Simulation summary

According to LDA, a slab model of the (110) surface of hafnium carbide (about 10 Å thick) has a workfunction of 3.8 eV.

At the PBEsol level, the (001) surface of CoNiSi2 (P21) (8.8 Å film) shows a workfunction of 4.8 eV.

According to PBE, the (101̄0) facet of niobium carbide (P6₃/mmc) (8.0 Å film) has a workfunction of 3.5 eV. Experimentally, NbC (Fm-3m) has a work function of 4.02 eV (298 K).

According to PBE, the In_Sn defect in a sheet of tin dioxide (14.3% In) has a workfunction of 8.2 eV.

At the PBE level, the Cl_S defect in a sheet of germanium monosulfide (1 in 16) shows a workfunction of 4.1 eV.

According to HSE06, the (110) facet of calcium hexaboride (Pm3̄m) (8.8 Å film) has a workfunction of 5.1 eV. In experiments on CaB6 (Pm-3m), the work function is 2.86 eV (thermionic emitter).

According to PBE, the (100) facet of NiPdSi₂ (Pmn2₁) (6.8 Å film) has a workfunction of 4.7 eV.

At the PBEsol level, the (100) facet of CaMnSn (P4/nmm) (4.4 Å film) (remark: not the ground state) shows a workfunction of 3.2 eV.